DFT results

Q: What does DFT-r2SCAN give for a neutral tin-on-rhodium antisite defect (site 2 of 3) in Sr2Rh4Sn3Bi (P-4m2) (simulation box of 30 atoms)?
A: The mean outward shift of the defect site's first shell of neighbours is 0.180 Å and the largest shift of a host atom is 0.184 Å.

Task: estimate the DFT-r2SCAN result for a neutral La vacancy (15-fold site) in La3Cu3Al (P21/m) (28-atom cell).
Answer: mean outward shift of the defect site's first shell of neighbours -0.054 Å and largest shift of a host atom 0.661 Å

Q: What does DFT-r2SCAN give for a neutral missing zinc atom (site 1 of 3) in HgZn5Te6 (R3) (simulation box of 24 atoms)?
A: The mean outward shift of the defect site's first shell of neighbours is -0.104 Å and the largest shift of a host atom is 0.215 Å.

Task: estimate the DFT-r2SCAN result for a neutral missing nitrogen atom (site 2 of 4) in InGaN2 (Cc) (simulation box of 32 atoms).
Answer: mean outward shift of the defect site's first shell of neighbours 0.028 Å and largest shift of a host atom 0.307 Å

Task: estimate the DFT-r2SCAN result for a neutral Cd vacancy (site 2 of 3) in Cd3Zn4O7 (R3m) (42-atom cell).
Answer: mean outward shift of the defect site's first shell of neighbours 0.053 Å and largest shift of a host atom 0.061 Å

Task: estimate the DFT-r2SCAN result for a neutral missing tin atom in Mg2TiSn (P4/mmm) (simulation box of 32 atoms).
Answer: mean outward shift of the defect site's first shell of neighbours -0.018 Å and largest shift of a host atom 0.131 Å

Q: What does DFT-r2SCAN give for a neutral missing silicon atom (site 5 of 7) in Sn5Si7 (Pmm2) (simulation box of 24 atoms)?
A: The mean outward shift of the defect site's first shell of neighbours is -0.215 Å and the largest shift of a host atom is 0.301 Å.

Task: estimate the DFT-r2SCAN result for a neutral W vacancy (site 2 of 2) in NbW4MoC6 (P-6m2) (48-atom cell).
Answer: mean outward shift of the defect site's first shell of neighbours 0.104 Å and largest shift of a host atom 0.133 Å

Task: estimate the DFT-r2SCAN result for a neutral missing niobium atom (site 2 of 7) in TaNb7As2P6 (Cm) (simulation box of 32 atoms).
Answer: mean outward shift of the defect site's first shell of neighbours -0.035 Å and largest shift of a host atom 0.079 Å

Task: estimate the DFT-r2SCAN result for a neutral missing zinc atom in Ag4Zn3 (Cmmm) (simulation box of 28 atoms) (remark: doubtful: the result may have an error that comes from the set-up or the analysis).
Answer: mean outward shift of the defect site's first shell of neighbours -0.159 Å

Task: estimate the DFT-r2SCAN result for a neutral aluminum-on-vanadium antisite defect (site 2 of 2) in V4InAlC2 (P-6m2) (simulation box of 32 atoms).
Answer: mean outward shift of the defect site's first shell of neighbours 0.026 Å and largest shift of a host atom 0.058 Å

Task: estimate the DFT-r2SCAN result for a neutral missing bismuth atom in InAu2Bi (Pm) (simulation box of 24 atoms).
Answer: mean outward shift of the defect site's first shell of neighbours 0.014 Å and largest shift of a host atom 0.216 Å

Q: What does DFT-PBEsol give for a neutral missing nitrogen atom (4-fold site) in RbCaH6N3 (C2/c) (simulation box of 44 atoms)?
A: The mean outward shift of the defect site's first shell of neighbours is -0.522 Å and the largest shift of a host atom is 0.586 Å.

Task: estimate the DFT-r2SCAN result for a neutral missing barium atom (next to 3 Ge and 1 Si) in Ba4SiGe (R-3m) (simulation box of 24 atoms).
Answer: mean outward shift of the defect site's first shell of neighbours 0.134 Å and largest shift of a host atom 0.315 Å

Task: estimate the DFT-r2SCAN result for a neutral W-on-Pd antisite (site 4 of 5) in WMnPd14 (P4/mmm) (32-atom cell).
Answer: mean outward shift of the defect site's first shell of neighbours -0.008 Å and largest shift of a host atom 0.060 Å

Q: What does DFT-r2SCAN give for a neutral lanthanum-on-nickel antisite defect in LaIr3Ni2 (P6/mmm) (simulation box of 36 atoms)?
A: The mean outward shift of the defect site's first shell of neighbours is 0.162 Å and the largest shift of a host atom is 0.188 Å.